formula	system	theory	remark	E_rel (rutile reference) [meV per formula unit]
alpha-PbO2-type polymorph of TiO2 with 1 neodymium and 1 tantalum co-substituted for titanium in every 8 formula units	most stable configuration found, fully relaxed cell	DFT-LDA	the same calculation in r2SCAN+rVV10 missed its lab check; functionals give different forms of the rutile cell; the α-PbO2-type cell is partly reconstructed; these methods wrongly put other TiO2 phases below rutile; the α-PbO2-type cell's phonons weren't tested	-178.1
brookite TiO2 with 2 Al for Ti and 2 F for O in 8 formula units	most stable configuration found, fully relaxed cell	r2SCAN+rVV10	this method missed its lab check; these methods wrongly put other TiO2 phases below rutile; the brookite cell's phonons weren't tested	4.0
brookite TiO2 with 1 Al for Ti and 1 Cl for O in 8 formula units	most stable configuration found, fully relaxed cell	GGA-PBEsol	the same calculation in r2SCAN+rVV10 missed its lab check; these methods wrongly put other TiO2 phases below rutile; the brookite cell's phonons weren't tested	-37.0
α-PbO2-type TiO2 supercell (8 formula units) containing 1 Ga_Ti and 1 Cl_O substitutional defects	most stable configuration found, fully relaxed cell	HSE06 on r2SCAN+rVV10 geometries	the same calculation in r2SCAN+rVV10 missed its lab check; these methods wrongly put other TiO2 phases below rutile; the α-PbO2-type cell's phonons weren't tested	32.0
anatase polymorph of TiO2 with 1 O-site vacancy and substitution of 1 Ti by Pb per 8 formula units	most stable configuration found, fully relaxed cell	HSE06 on r2SCAN+rVV10 geometries	the same calculation in r2SCAN+rVV10 missed its lab check; the rutile cell is partly reconstructed; the anatase cell is partly reconstructed; these methods wrongly put other TiO2 phases below rutile	-80.2
anatase TiO2 with 2 In for Ti and 2 Sb for Ti in 8 formula units	lowest arrangement found, stress-free	GGA-PBEsol	the same calculation in r2SCAN+rVV10 missed its lab check; these methods wrongly put other TiO2 phases below rutile	60.9
α-PbO2-type TiO2 with 5 Ge for Ti in 8 formula units	one quasi-random cell, stress-free	r2SCAN+rVV10	this method missed its lab check; these methods wrongly put other TiO2 phases below rutile; the α-PbO2-type cell's phonons weren't tested	17.1
α-PbO2-type TiO2 with 2 Ga for Ti and 1 O vacancy in 16 formula units	lowest arrangement found, stress-free	HSE06 on r2SCAN+rVV10 geometries	the same calculation in r2SCAN+rVV10 missed its lab check; these methods wrongly put other TiO2 phases below rutile; the α-PbO2-type cell's phonons weren't tested	27.7